Task: estimate the r2SCAN meta-GGA result for Pt6Cu5Al [Cmmm, No. 65].
Answer: interband ε2 (0.5 eV) 60, interband ε2 (0.75 eV) 39, interband ε2 (1 eV) 30, interband ε2 (1.25 eV) 24, interband ε2 (1.5 eV) 20 and interband ε2 (2 eV) 16

Q: What does r2SCAN meta-GGA give for GdScV2O8 [I-4m2]?
A: The energy above hull is 26 meV/atom, the cohesive energy is 6.51 eV/atom and the density is 4.69 g/cm³.

Task: estimate the r2SCAN meta-GGA result for YTiIr2Al [I-4m2].
Answer: interband ε2 (0.5 eV) 38, interband ε2 (0.75 eV) 60, interband ε2 (1 eV) 32, interband ε2 (1.25 eV) 23, interband ε2 (1.5 eV) 18 and interband ε2 (2 eV) 16

Task: estimate the r2SCAN meta-GGA result for Sc6PdCu2 [Immm, No. 71].
Answer: states at the Fermi level 0.86 per eV per atom

Q: What does r2SCAN meta-GGA give for Sc2Mg5Al [Amm2, No. 38]?
A: The width of hyperbolic range is 0.00 eV and the mean interband ε2 from 800 to 2500 nm is 41.

Task: estimate the r2SCAN meta-GGA result for V3Zn3C [Fd-3m, No. 227].
Answer: wavelength (dip in reflectance) 530 nm and reflectance (dip in reflectance) 47 %

Task: estimate the r2SCAN meta-GGA result for Hf3Ru4P4 [Immm].
Answer: field gradient Vzz (Ru) 0.87 ×10²¹ V/m², field gradient's asymmetry (Ru) 0.66, quadrupole coupling size (Ru) 9.64 MHz and highest NQR line (Ru) 2.70 MHz

Q: What does r²SCAN+rVV10 give for Sc2ZrSb3 [I4/mmm, No. 139]?
A: The plasma frequency is 3.76 eV, the rms Fermi velocity is 6.20 ×10⁵ m/s, the resistivity times mean free path is 22.4 ×10⁻¹⁶ Ω m², the lowest plasma frequency is 3.67 eV, the highest plasma frequency is 3.92 eV and the resistivity times mean free path along best axis is 21.9 ×10⁻¹⁶ Ω m².